Calculated properties

Q: What does r2SCAN give for B1 sodium fluoride (element: Na)?
A: The calculated Eg (Na-filled) is 0.00 eV.